{"compound": "H-terminated Ge(100)-(2×1) (one H per dimer atom)", "system": "etch step (*Ge)2(*GeH)GeF + HF(g) → (*Ge)2GeF2 + *GeH2 (HF breaking the Ge-Ge dimer bond), 1.28 nm² cell", "method": "rev-vdW-DF2//r2SCAN+rVV10", "remark": "not checked against measurements", "initial-state adsorption energy E_ad (negative for binding) [eV]": -0.52}